## rhombohedral AlGaS3 (R-3, #148)
PBE+D3(BJ) results
remark: doubtful: it includes the strain energy of another functional's geometry
ΔH_f: -0.93 eV/atom

## ScSbSTe2 (Pm)
PBEsol results
ΔH_f: -0.77 eV/atom

## orthorhombic AlBi3Fe2O9 (Cmmm, #65)
PBEsol results
ΔH_f: -1.48 eV/atom

## cubic MgReS6Sr2 (Fm-3m, #225), Fm-3m starting geometry
r2SCAN results
ΔH_f: -1.19 eV/atom

## rhombohedral AgLiNbO6Ta (R3, #146)
vdW-DF-cx results
remark: doubtful: it includes the strain energy of another functional's geometry
ΔH_f: -2.45 eV/atom

## monoclinic O8Ru3Ti (P2/m, #10)
vdW-DF2 results
remark: doubtful: it includes the strain energy of another functional's geometry
ΔH_f: -1.86 eV/atom

## hexagonal GeMnPd (P-62m, #189)
PBEsol results
remark: doubtful: it includes the strain energy of another functional's geometry
ΔH_f: -0.28 eV/atom

## ZrTiCu2 (Pmma)
PET-OMat-S (machine-learned potential) results
ΔH_f: -0.07 eV/atom